Ta<sub>2</sub>VC<sub>3</sub> in No. 139, +1.5% biaxial strain parallel to (001), zero out-of-plane strain
functional: DFT (r2SCAN)
average distance from each atom to its closest neighbor: 2.147 Å
shortest C nearest-neighbour distance: 2.115 Å
distance from C to its farthest first-shell neighbor: 2.319 Å

SnGeN<sub>2</sub> in No. 46, +1% biaxial strain parallel to (001), zero out-of-plane strain
functional: DFT (PBE)
average distance from each atom to its closest neighbor: 1.981 Å
shortest Ge nearest-neighbour distance: 1.847 Å
distance from Ge to its farthest first-shell neighbor: 1.940 Å

SnGe2TeS2Se3, sheet, on the lattice of SnPt2TeS2Se3
functional: DFT (PBEsol)
average distance from each atom to its closest neighbor: 2.542 Å
z<sub>max</sub> − z<sub>min</sub> of the atomic positions: 3.366 Å
average nearest-neighbor distance at the 6-coordinate Ge site: 2.600 Å

Mo<sub>5</sub>S<sub>4</sub>Se<sub>6</sub> in No. 164, in the Sn<sub>5</sub>S<sub>4</sub>Se<sub>6</sub> lattice
functional: rev-vdW-DF2
average distance from each atom to its closest neighbor: 2.587 Å
average nearest-neighbor distance at the 6-coordinate Mo site: 2.598 Å

Ag<sub>5</sub>HgSbO<sub>6</sub> in No. 163, -3.6% biaxial strain parallel to (11-20), zero out-of-plane strain
functional: DFT (PBE)
average distance from each atom to its closest neighbor: 2.083 Å
shortest Sb nearest-neighbour distance: 2.006 Å
distance from Sb to its farthest first-shell neighbor: 2.011 Å

AgNbS<sub>3</sub> in No. 161, +3.6% [1-100] uniaxial strain, lateral dimensions fixed
functional: DFT (PBEsol)
average distance from each atom to its closest neighbor: 2.365 Å
shortest Nb nearest-neighbour distance: 2.308 Å
distance from Nb to its farthest first-shell neighbor: 2.719 Å

CsRbMg<sub>2</sub>Br<sub>6</sub> in No. 187, in the CsRbMg<sub>2</sub>Cl<sub>6</sub> lattice
functional: DFT (PBE)
average distance from each atom to its closest neighbor: 2.843 Å
average nearest-neighbor distance at the 2-coordinate Br site: 2.636 Å

NaLaTi2O6 in P4/mmm, on the lattice of NaLaZr2O6
functional: DFT (PBEsol)
average distance from each atom to its closest neighbor: 2.206 Å
average nearest-neighbor distance at the 6-coordinate Ti site: 2.058 Å

NiAsSe<sub>3</sub> in No. 12, +1.5% shear deformation between [100] and [010]
functional: rev-vdW-DF2
average distance from each atom to its closest neighbor: 2.440 Å
shortest Se nearest-neighbour distance: 2.405 Å
distance from Se to its farthest first-shell neighbor: 2.681 Å

TiC in Fm-3m, on the lattice of TiN
functional: DFT (PBEsol)
average distance from each atom to its closest neighbor: 2.102 Å
average nearest-neighbor distance at the 6-coordinate C site: 2.102 Å

HfWO<sub>5</sub> in No. 26, in the TiWO<sub>5</sub> lattice
functional: DFT (PBEsol)
average distance from each atom to its closest neighbor: 1.845 Å
average nearest-neighbor distance at the 4-coordinate Hf site: 1.947 Å

Hg3ZnSe2TeS in Pm, +2% biaxial strain in the (001) plane, other dimensions held
functional: DFT (PBEsol)
average distance from each atom to its closest neighbor: 2.582 Å
shortest Te nearest-neighbour distance: 2.765 Å
distance from Te to its farthest first-shell neighbor: 2.779 Å

Ti<sub>8</sub>Al<sub>2</sub>C<sub>3</sub>N<sub>3</sub> in No. 164, in the Hf<sub>8</sub>Al<sub>2</sub>C<sub>3</sub>N<sub>3</sub> lattice
functional: DFT (PBE)
average distance from each atom to its closest neighbor: 2.296 Å
Ti-site bond distance averaged over the first neighbor shell: 2.234 Å

rutile-type WO<sub>2</sub>, +3% biaxial strain parallel to (001), zero out-of-plane strain
functional: DFT (LDA)
average distance from each atom to its closest neighbor: 2.015 Å
shortest W nearest-neighbour distance: 2.015 Å
distance from W to its farthest first-shell neighbor: 2.068 Å

Ru<sub>2</sub>Co in No. 189, in the Ru<sub>2</sub>Pt lattice
functional: DFT (PBEsol)
average distance from each atom to its closest neighbor: 2.673 Å
average nearest-neighbor distance at the 12-coordinate Co site: 2.693 Å

Al<sub>3</sub>P<sub>2</sub>Sb in No. 156, in the Ga<sub>3</sub>P<sub>2</sub>Sb lattice
functional: DFT (PBE)
average distance from each atom to its closest neighbor: 2.430 Å
average nearest-neighbor distance at the 4-coordinate Al site: 2.492 Å